Computed values

Formula, Symmetry, Case, Functional, Wavenumber of the lowest-lying optical phonon at the Brillouin zone centre (negative if imaginary) [cm^-1]
ZrSn2S4Se2, Cm, "+1.5% biaxial strain in the (010) plane, other dimensions held", r²SCAN+D3(BJ), 41.04
Ti2CoP, Amm2, -, SevenNet-0 (machine-learned potential), 129.2
chalcopyrite silver thiogallate, I-42d, +2.4% uniaxial strain along [110], GGA-PBEsol, 33.33
LaAlSn, P-6m2, -, GGA-PBEsol, -42.29
Zr2Pt2GaSb, I-42d, at 1 GPa, HSE, 103.8
rhombohedral aluminium carbide, R-3m, +3.6% shear strain between [0001] and [11-20], MACE-MPA-0+D3(BJ) (machine-learned potential), 160.8
copper cadmium germanium sulfide, I-42m, -, GGA-PBEsol, 58.95
WTaRuNi, Pmmm, -, PET-OMat-S (machine-learned potential), 88.49
Mg4TeSe3, Pm-3m, -1% biaxial strain in the (111) plane, HISS, 62.24
FePd2Cu, P4/mmm, +0.75% uniaxial strain along [001], r²SCAN, 102.5
CSi3, P-6m2, +1.5% biaxial strain in the (0001) plane, HSE, 86.99
TiZnAl2, I4/mmm, -, SevenNet-l3i5 (machine-learned potential), 93.34